DFT results

At the r2SCAN with hybrid band edges level, a Zn<sub>0.7</sub>Ti<sub>0.3</sub>O<sub>1.11</sub>N<sub>0.12</sub>/MoTe<sub>2</sub> monolayer gate stack (remark: a learned potential made the glass; this method failed its lab check) shows a conduction-band offset ΔE<sub>c</sub> (insulator relative to the semiconductor) of 0.998 eV and a valence-band offset ΔE<sub>v</sub> (barrier for holes) of 1.577 eV.